Y2Cu6Al (P-3m1) | DFT-HSE06 | calculated energy band gap 0.00 eV
BaLi2As2 (I4/mmm), V_Li[0] defect, relative to the pure elements, supercell of 45 atoms | DFT-HSE06 (remark: doubtful: it includes the strain energy of another functional's geometry) | ΔE_f 1.77 eV
Hf5NbN6 (R32), Sn substituting for Hf (site 2 of 2), 10% Sn | DFT-r2SCAN | lattice constant a 5.454 Å | cell parameter along the c axis 16.45 Å | average nearest-neighbor distance at the 6-coordinate dopant site 2.472 Å | per-atom volume change ΔV/V_0 2.804 %
Hf6RuS (P-1) | DFT-PBEsol | E_form -0.44 eV atom⁻¹
Al3Ir (P63/mmc), As_Ir defect, dopant: As, 25% | DFT-r2SCAN | average DOS within approximately ±0.4 eV of the Fermi level 0.228 states/eV per atom
Y5Ge3 (Fmmm), As_Ge defect (9-fold site), 1-in-12 replacement | DFT-r2SCAN | energy of substitution -0.94 eV
Y4Ge2N(0 0 1) surface (I4/mmm), 15.1-Å-thick slab | DFT-HSE06 | calculated energy band gap 0.00 eV
HfPbTl2Se4 (C2/c), Pb_Tl[0] defect, 32-atom supercell | r2SCAN+rVV10 (remark: doubtful: the moment doesn't fit the electron count, so bands are partly filled on this k-mesh) | total spin magnetic moment of the cell 0.859 Bohr magnetons | maximum site-projected spin moment 0.205 Bohr magnetons
Sr2RhPtN (P4/mmm), C substituting for N, 1 in 6 | PBEsol+DMFT | long-time d-shell moment in the paramagnet (maximum over sites) 0.086 Bohr magnetons | instantaneous d-shell moment (maximum over sites) 1.209 Bohr magnetons
PtTaSe5 (Cmcm), ultrathin sheet, 2 layers thick | rev-vdW-DF2 | work function Φ 5.53 eV
In2Sb4Se4Te5 (Cm), sheet, 2 layers | MGGAC (remark: doubtful) | CBM depth below vacuum 4.87 eV
Ba8Sr2Ca (P-1) | r2SCAN+SOC | average DOS within approximately ±0.4 eV of the Fermi level 1.452 states/eV per atom
Cs6Fe2O5 (Cm) | DFT (LDA) | maximum site-projected spin moment 3.074 Bohr magnetons
Sc6ReO12 (R-3), neutral O vacancy (3-fold site), 38-atom cell | rMS-RPBEl | total spin magnetic moment of the cell 4 Bohr magnetons | maximum site-projected spin moment 1.588 Bohr magnetons
SnGe4C(0 1 0) surface (Cm), 7.6-Å-thick slab | DFT (LDA) | CBM depth below vacuum 4.45 eV
Rh3Cr (Pm-3m) | DFT-HSE06 (remark: doubtful) | average DOS within approximately ±0.2 eV of the Fermi level 0.659 states/eV per atom | spin polarisation near the Fermi level 14.11 % | maximum site-projected spin moment 3.291 Bohr magnetons